Simulation summary

[PBEsol ΔSCF on r2SCAN+rVV10 geometries] hydroxylated monoclinic ZrO2(-111), with 4.5 bridging OH per nm², N atom (in C7H12NZr; bonded to 2 C and Zr, and to Zr of the surface) of the adsorbed product of the step O-Zr(C5H5)(NMe2)2* → O-ZrH(C5H5)(NMe2)* + MeN=CH2 (earlier: ZrCp(NMe2)3 binds at O-H and loses NMe2 as HNMe2), coverage 0.75 per nm² (remark: its lab check passed, but had no case like this; the product may have lower forms): N 1s core-level binding energy (CLBE, from the surface's pre-adsorption vacuum level, aligned to one measured peak) = 402.75 eV